Calculations on an O atom (of a hydroxyl; neighbours Zn at 2.05 Å (which has 5 O), In at 2.21 Å (5 O), In at 2.37 Å (6 O); H at 0.981 Å; 0.98 Å from the defect) at interstitial H (charge +1; as a hydroxyl; nearest metals In at 2.6 Å, In at 2.6 Å, Zn at 2.8 Å, In at 2.8 Å and Zn at 3.0 Å) in low-density a-InGaZnO4 (ρ = 4.75 g/cm³) with HSE06 on r²SCAN geometries (remark: such values missed their lab check; a learned potential made the glass) yield a C_Q (e²qQ/h) of ¹⁷O of -6.36 MHz and a η (EFG) of 0.65.